DFT results

Compound & Space group & System & Theory & Remark & Electron affinity [eV] \\
\hline
Cu₂CaGeSe₄ & I4̄2m, No. 121 & (100) surface, 12.2 Å thick & HSE06 & - & 3.7 \\
PbAt2 & R-3m & sheet, 2 layers & LAK & - & 3.7 \\
zirconium disulphide & R3̄m, No. 166 & two-dimensional crystal, thickness of 4 layers & vdW-DF3-opt1 & - & 5.7 \\
PtSnS₃Se & Cm, No. 8 & two-dimensional crystal, 1 monolayer & rVV10 & doubtful & 5.0 \\
RhInF₆ & C2/m, No. 12 & two-dimensional crystal, 1 monolayer & SCAN & - & 5.4 \\
RhNaRb₂Br₆ & - & slab model of the (101̄0) surface, ≈13-Å-thick layer with the outermost Rb substituted by K, indices in the ordered crystal's lattice basis & sX-LDA & - & 3.8 \\
HgBa₂O₂Br₂ & C2/m, No. 12 & (010) surface, 10.6 Å thick & HSE06 & - & 1.6 \\
LaLi₂NaP₂ & P3̄m1, No. 164 & (112̄0) surface, 6.4 Å thick & HSE12 & - & 2.6 \\
VSr₂N₃ & C2/c, No. 15 & (001) surface, 6.1 Å thick & HSE06 & - & 1.6 \\
Ag₂CaGeF₈ & Cmmm, No. 65 & (010) surface, 3.8 Å thick & LDA & - & 4.4 \\
ScSe2 & - & sheet & HISS & - & 4.1 \\
TiHf₂Se₆ & - & neutral hafnium-on-titanium antisite (HfTi) in a sheet, 36 atoms/cell & HSE06 & - & 5.0 \\
1T-calcium diiodide & - & two-dimensional crystal, thickness of 4 layers & MGGAC & - & 2.6 \\
MgCs₂I₄ & I4/mmm, No. 139 & (100) surface, 11.6 Å thick & TASK & - & 0.7 \\
Mg2HgZnTe4 & P3m1 & (11-20) surface, 4.5 Å film & r2SCAN & - & 3.2 \\
ZnSr₂PAs & Cmc2₁, No. 36 & (110) surface, 4.1 Å thick & PBEsol & - & 2.1 \\